Simulation summary

tetragonal FeNi₂Ir (P4/mmm); PBE; μ₀H_K within GGA-PBE 10.3 T; hardness parameter κ calculated with PBE 2.14; upper bound on the energy product (PBE) 254 kJ/m³; net magnetisation μ0M calculated with the PBE functional 1.13 T